Computed values

Cu3AsS4 [P-43m], Ir substituting for Cu, 1 in 12 | optB88-vdW | density of states within about 0.4 eV of the Fermi level 0.380 states/eV per atom
orthorhombic AgAu2Sr5 [Fmmm], substitutional Ni impurity at the Au site (Ni(Au)), 1 in 8 | HSE12s | density of states within about 0.4 eV of the Fermi level 0.575 states/eV per atom
TiNi3Si4 [Pm], neutral Si vacancy (site 4 of 4), 32-atom cell | PBEsol | density of states within about 0.4 eV of the Fermi level 0.562 states/eV per atom
tetragonal CoFeRh2 [I-4m2], neutral Rh vacancy defect (Vac(Rh)) (site 2 of 2), 32-atom cell | optPBE-vdW | density of states within about 0.4 eV of the Fermi level 1.438 states/eV per atom | spin polarisation near the Fermi level -2.77 % | net spin moment of the cell 33.74 μB | largest spin moment on one atom 2.562 μB
tetragonal N4NbTiZr2 [P4mm] | rMS-RPBEl | density of states within about 0.4 eV of the Fermi level 0.368 states/eV per atom
triclinic ordered PtSe1.4Te0.6 [P1], substitutional Br impurity at the Te site (Br(Te)) (site 3 of 3), 1 in 6 | rev-vdW-DF2 | density of states within about 0.4 eV of the Fermi level 0.343 states/eV per atom
V6GeSb [Pm-3] | r2SCAN | density of states within about 0.4 eV of the Fermi level 1.069 states/eV per atom
tetragonal MgRu2Sc3 [P4/mmm], substitutional Ag impurity at the Mg site (Ag(Mg)), 25% Ag | WC | density of states within about 0.4 eV of the Fermi level 0.563 states/eV per atom
UCu4Al8 [I4/mmm], Fe substituting for Cu, 1 in 8 | TM | density of states within about 0.4 eV of the Fermi level 0.500 states/eV per atom | spin polarisation near the Fermi level 37.95 % | net spin moment of the cell 5.026 μB | largest spin moment on one atom 2.329 μB
tetragonal HfNi2Si2 [I4/mmm], substitutional Al impurity at the Ni site (Al(Ni)), 1 in 10 | r2SCAN | density of states within about 0.4 eV of the Fermi level 0.408 states/eV per atom
NbCrPt14 [P-1] | HSE06 | density of states within about 0.4 eV of the Fermi level 0.691 states/eV per atom | spin polarisation near the Fermi level 15.52 % | largest spin moment on one atom 3.251 μB
rhombohedral AlAsGa6Sb6 [R3m], neutral Al antisite on the Sb site (Al(Sb)) (site 5 of 6), 42-atom cell | WC | density of states within about 0.4 eV of the Fermi level 0.174 states/eV per atom
CoCrP2 [Pmc21], neutral Co vacancy, 32-atom cell | PBEsol | density of states within about 0.4 eV of the Fermi level 0.672 states/eV per atom | spin polarisation near the Fermi level -4.14 % | net spin moment of the cell 5.435 μB | largest spin moment on one atom 0.746 μB
monoclinic In4PdSr [P2_1/m] | OFR2 | density of states within about 0.4 eV of the Fermi level 0.394 states/eV per atom
monoclinic Cu6Pd6Y [C2/m], neutral Pd antisite on the Cu site (Pd(Cu)) (site 2 of 2), 26-atom cell | HSE06 | density of states within about 0.4 eV of the Fermi level 0.215 states/eV per atom
orthorhombic ordered Al1.5In0.5Cu [Fmm2] | LDA | density of states within about 0.4 eV of the Fermi level 0.347 states/eV per atom
rhombohedral HfN5Ti3Zr [R3m] | r2SCAN+SOC | density of states within about 0.4 eV of the Fermi level 0.378 states/eV per atom
monoclinic GePtSb [P2_1/c] | LDA | density of states within about 0.4 eV of the Fermi level 0.161 states/eV per atom
hexagonal Pt5Sc [P6/mmm] | SCAN | density of states within about 0.4 eV of the Fermi level 0.676 states/eV per atom
monoclinic GaIn6Sb7 [C2/m], substitutional Hg impurity at the In site (Hg(In)) (site 1 of 3), 1 in 18 | HISS | density of states within about 0.4 eV of the Fermi level 0.481 states/eV per atom
tetragonal Cu4MgTi [P4/mmm], neutral Ti antisite on the Mg site (Ti(Mg)), 24-atom cell | PBEsol | density of states within about 0.4 eV of the Fermi level 0.591 states/eV per atom | spin polarisation near the Fermi level 5.85 % | largest spin moment on one atom 0.269 μB
Ba6IrPt2 [R-3], Ag substituting for Ir, 1 in 4 | PBEsol | density of states within about 0.4 eV of the Fermi level 0.664 states/eV per atom
orthorhombic Ga2Ge3N8Zn3 [Cmm2], substitutional In impurity at the Ge site (In(Ge)) (site 2 of 2), 1 in 6 | HSE06 | density of states within about 0.4 eV of the Fermi level 0.080 states/eV per atom
tetragonal Co4FeNi4 [I4/mmm] | WC | density of states within about 0.4 eV of the Fermi level 1.097 states/eV per atom | spin polarisation near the Fermi level -62.38 % | largest spin moment on one atom 2.716 μB